At the r2SCAN with HSE06 band edges level, Nb replacing Ti in Pb3ZrTi2O9 [Pmm2, No. 25] (in the growth that favours it most) (remark: further charges may be stable) shows a formation energy (charge +1, Fermi level at VBM) of -1.89 eV.

According to r²SCAN, CaFe2Si2 [I4/mmm, No. 139] (remark: With all its spins parallel, the crystal lies 7.2 meV per spin above this order in r2SCAN, which is far more than in the model. So its spins don't follow the model, and none of these values can be relied on) has a Weiss constant θ of 451 K.

According to r²SCAN, Y2IrSi3 [Fmmm, No. 69] has a principal component of the electric field gradient at the iridium site of 35.9 ×10²¹ V/m², a quadrupole asymmetry parameter for iridium of 0.08, an abs(CQ) for Ir of 708 MHz and a highest nuclear quadrupole resonance frequency of iridium of 355 MHz.

At the r2SCAN+rVV10 level, C12H8Br2HgN4 [P-1, No. 2] shows a principal component of the electric field gradient at the mercury site of -35.3 ×10²¹ V/m², a quadrupole asymmetry parameter for mercury of 0.14, an abs(CQ) for Hg of 330 MHz and a highest nuclear quadrupole resonance frequency of mercury of 166 MHz.

According to r²SCAN, Th2CuAuAl6 [P4mm] has an abs(CQ) for Au of 86.1 MHz and a highest nuclear quadrupole resonance frequency of gold of 43.1 MHz.

According to r2SCAN with spin–orbit coupling, ScCrRh4In2 [P4/mmm, No. 123] has a chromium orbital moment m_orb for S ∥ c of 0.031 μ_B and a μ_orb of Cr (spins ∥ a) of 0.022 μ_B.

According to r2SCAN with spin–orbit coupling, electrons as charge carriers in Y2TeO6 [P212121, No. 19] has a thermoelectric power (TEP) at 900 K with doping of 1e+21 per cubic centimetre of -46 μV/K.

According to r2SCAN with spin–orbit coupling, vanadium oxymonochloride (VOCl) [Pmmn, No. 59] has a V orbital moment for magnetization along [110] of -0.032 μ_B and a m_orb(V) for M ∥ [1 −0.77 0] of -0.032 μ_B.

At the r2SCAN+rVV10 level, a film of LaSn3(110) [Pm-3m] on Pb2ZrTiO6(100) [I4mm] [perovskite (110)] (remark: this method failed a lab check: work of separation) shows an ideal work of separation of 1.40 J m-2.

According to r²SCAN, La4Rh2Ir [Fdd2, No. 43] has a principal component of the electric field gradient at the iridium site of -21.5 ×10²¹ V/m², a quadrupole asymmetry parameter for iridium of 0.30, an abs(CQ) for Ir of 423 MHz and a highest nuclear quadrupole resonance frequency of iridium of 215 MHz.

At the r²SCAN level, RbBiHgF6 [P312, No. 149] shows a principal component of the electric field gradient at the mercury site of 10.5 ×10²¹ V/m², a quadrupole asymmetry parameter for mercury of 0.00, an abs(CQ) for Hg of 98.0 MHz and a highest nuclear quadrupole resonance frequency of mercury of 49.0 MHz.

At the HSE06 with spin–orbit coupling level, holes in HgGa4As4Se [R3m] shows a peak thermoelectric power factor per relaxation time at 300 K of 4.2 ×10¹⁰ W/(m K² s), a peak thermoelectric power factor per relaxation time at 600 K of 15 ×10¹⁰ W/(m K² s) and a peak thermoelectric power factor per relaxation time at 900 K of 29 ×10¹⁰ W/(m K² s).

At the r2SCAN with spin–orbit coupling level, holes in Bi4Se5S [C2/m] (remark: The undoped crystal's own electrons and holes change the coefficient by 10 μV/K or more up to 10²⁰ per cm³ at 300 K, up to 10²¹ at 600 K and up to 10²¹ at 900 K, and the second set's often at heavier doping and lower temperature too. Those values, of which some even have their sign reversed, hang on the overlap, and on giving electrons and holes the same relaxation time. r2SCAN can close a real gap. HSE06 gives these bands a gap of 0.07 eV) shows a largest ratio of power factor to scattering time at 300 K with a thermopower of at least 100 μV/K in magnitude of 11 ×10¹⁰ W/(m K² s).

At the r2SCAN with HSE06 band edges level, La replacing Ba in double perovskite Ba2DySbO6 (in the growth that favours it most) (remark: further charges may be stable) shows an energy of defect formation with the Fermi level at the gap centre of 0.50 eV.

At the r2SCAN with spin–orbit coupling level, electrons as charge carriers in As2Te2Se [R-3m, No. 166] (remark: The undoped crystal's own electrons and holes change the coefficient by 10 μV/K or more up to 10¹⁸ per cm³ at 600 K and up to 10¹⁹ at 900 K, and the second set's often at heavier doping and lower temperature too. Those values hang on the gap, and on giving electrons and holes the same relaxation time. r2SCAN usually makes a gap too narrow. HSE06 gives these bands a gap of 0.61 eV) shows a largest ratio of power factor to scattering time at 300 K with a thermopower of at least 100 μV/K in magnitude of 8.4 ×10¹⁰ W/(m K² s).

According to r²SCAN, VFe2Pt8 [C2/m] has a quadrupole asymmetry parameter for iron of 0.74.

At the r2SCAN+rVV10 level, Au-197 Moessbauer spectrometry of Ba2IrAuN [P4/mmm, No. 123] shows an electric quadrupole splitting at the gold nucleus of -0.44 mm/s, a principal component of the electric field gradient at the gold site of -4.11 ×10²¹ V/m² and a quadrupole asymmetry parameter for gold of 0.00.

At the r2SCAN+rVV10 level, Ba8Pt3S [R-3m, No. 166] shows a (ρλ)_max (worst transport axis) of 45.4 ×10⁻¹⁶ Ω m² and a spin polarization of the current of -5 %.

At the r²SCAN level, the interface between AuSn and AlGaAs2(110) shows an interface energy E_int of 0.65 J m-2.

According to r²SCAN, the 193Ir Mössbauer spectrum of SrHfZrIr2 [I-4m2] has an electric quadrupole splitting at the iridium nucleus of -4.49 mm/s, a principal component of the electric field gradient at the iridium site of -29.1 ×10²¹ V/m² and a quadrupole asymmetry parameter for iridium of 0.09.

According to r2SCAN+U, CaNi2(O2)(PO4)2 [Fddd, No. 70] has a (ρλ)_max (worst transport axis) of 63.8 ×10⁻¹⁶ Ω m² and a spin polarization of the current of 100 %.

According to r2SCAN with HSE06 band edges, Mg on the Pt site in MgPd2PtO6 [Cmmm, No. 65] (in equilibrium with the phases into which the crystal would decompose) has a formation energy (charge 0, Fermi level at VBM) of 0.85 eV.

According to r²SCAN, BaCaP4O12 [P21/c, No. 14] (at 300 K) has a Λ_median of heat-carrying phonons of 8.7 nm and a κ-weighted median phonon relaxation time of 5.1 ps.

According to r²SCAN, amorphous Ti0.65Si0.26Mo0.09 (remark: a learned potential made the glass; the density missed its lab check) has an E of 129.572 GPa, a mean coordination by solid-angle shells of 12.000 and a mean bond length by solid-angle shells of 2.83 Å.